- cubic Zr6Al2BC in Fm-3m, #225, SL with (m, n) = (1, 1): OFR2 (remark: doubtful: the average over energy may be far from the value at the Fermi level itself, and can even change the other way) density of states N(E) averaged over approximately E_F ± 0.4 eV 0.478 states/eV per atom
- tetragonal ordered Zr0.5Hf0.5O2 in I41/a, #88: DFT (r2SCAN) mass per unit volume 8.302 g cm⁻³, nearest-neighbor distance averaged over all atoms 2.052 angstrom, lattice constant a 5.066 angstrom, c 10.40 angstrom, mean separation ⟨d⟩ between hafnium and its 4 closest neighbors 2.046 angstrom
- trigonal BaMgPH in P3m1, #156: WC harmonic average of the effective mass of holes over crystal directions 0.557 m_e
- Ba2TaNbO6 in Pmma, 2 + 2 superlattice: rSCAN (remark: doubtful: it includes the strain energy of another functional's geometry) E_f -3.19 eV per atom
- orthorhombic W4B3C3 in Amm2, #38, SL with (m, n) = (1, 1): v2-sregTM (remark: doubtful: the cells may differ in a second way, such as a distortion that only some of them made, so their differences needn't come from the stated change) density of states N(E) averaged over approximately E_F ± 0.4 eV 0.364 states/eV per atom
- orthorhombic TiRu3Al2 in Cmmm, #65: DFT (PBEsol) atomic volume 13.5 Å³ per atom
- Hf3Au in P4/mmm: DFT (r2SCAN) atomic volume 20.6 Å³ per atom
- rhombohedral perovskite BiAlO3: DFT (r2SCAN) E_f -2.32 eV per atom